crystal	space group	case	method	remark	highest zone-center phonon [cm⁻¹]
orthorhombic stannous selenide	No. 62	-1.6% uniaxial strain along [100]	r2SCAN+rVV10	without LO-TO splitting	196
ZrFeRhGa	F-43m	at 12 GPa	DFT-r2SCAN	without LO-TO splitting	257
B1 tantalum(IV) carbide	-	-1.5% biaxial strain in the (110) plane	DFT-PBEsol	without LO-TO splitting	613
SrIn2O4	Pnma	+0.8% biaxial strain in the (001) plane	DFT-r2SCAN	without LO-TO splitting	605